Computed values

Task: estimate the DFT-HSE06 result for Na₂AlGeO₃N (Pmn2₁, #31).
Answer: E_form -1.66 eV per atom

Task: estimate the r2SCAN+U result for GaVO₄ (C2/m, #12).
Answer: bulk modulus 161 GPa

Q: What does DFT-r2SCAN give for RbTlEr₄Ta₂W₄O₂₄ (P1̄, #2) (remark: 4f moments left out)?
A: The net spin moment is 0.00 μB/atom.

Task: estimate the r2SCAN, with independent particles result for Pd₁₉Pt₂Au₆O₃₀ (C2/m, #12).
Answer: imaginary part of the film's refractive index at 193 nm 1.55 and refractive index n of the film at 193 nm 2.02

Task: estimate the vdW-DF3-opt2 result for Ca₃SCl (P3̄m1, #164).
Answer: theoretical density 2.09 g/cm3, energy above the lowest-energy combination of other phases 64 meV/atom and electronic density of states at the Fermi level N(E_F) 0.52 per eV per atom

Q: What does r2SCAN, for the best-conducting or the mean polarisation give for Nb2ON2F (I4/mmm)?
A: The lowest plasmon excitation energy (polarization-averaged or polarized along the best-conducting direction) is 1.85 eV.

Q: What does DFT-r2SCAN give for PmCu2BS4 (I-42m)?
A: The theoretical density is 5.05 g/cm3 and the energy above the lowest-energy combination of other phases is 24 meV/atom.

Task: estimate the DFT-r2SCAN result for FrH (Fm-3m).
Answer: theoretical density 5.41 g/cm3 and energy above the lowest-energy combination of other phases -59 meV/atom